With r²SCAN ΔSCF on r²SCAN+rVV10 geometries, we obtain for a surface O atom (bonded to Si, and to Si of the adsorbate; 0.4 Å below the adsorbate-free surface's top heavy atom) beside the adsorbed product of the step O-H* + SiMe3(NEt2) → O-SiMe2(NEt2)* + CH4 on amorphous SiO2 with 4.1 OH groups/nm² (coverage 0.69 per nm²) (remark: its lab check passed, but had no case like this; one small patch, and a learned potential made the glass; the surface is metastable, as it has a lower form; the product may have lower forms) an O 1s core-electron binding energy (CEBE) from the adsorbate-free substrate's vacuum level on a scale anchored to one measured line of 537.72 eV, a XPS chemical shift of O 1s from the substrate component of -0.48 eV, an initial-state O 1s chemical shift referenced to the substrate signal of -0.44 eV and a final-state contribution to the O 1s core-level shift relative to the substrate peak of -0.04 eV.